First-principles data

According to scalar-relativistic CCSD(T), a pair of neutral Lu and Re atoms in vacuum (lowest electronic state found, spin-unrestricted) (remark: less sure, as one determinant describes the pair poorly; unlike r2SCAN's) has an excess of α over β electrons at an interatomic distance of 2.2 Å of 2.
At the scalar-relativistic r2SCAN level, a pair of neutral Re and Tl atoms in vacuum (lowest electronic state found, spin-unrestricted) shows an excess of α over β electrons at an interatomic distance of 0.45 Å of 2, an excess of α over β electrons at an interatomic distance of 0.5 Å of 0.00, an excess of α over β electrons at an interatomic distance of 0.6 Å of 0.00, an excess of α over β electrons at an interatomic distance of 0.7 Å of 0.00, an excess of α over β electrons at an interatomic distance of 0.8 Å of 0.00 and an excess of α over β electrons at an interatomic distance of 0.9 Å of 0.00.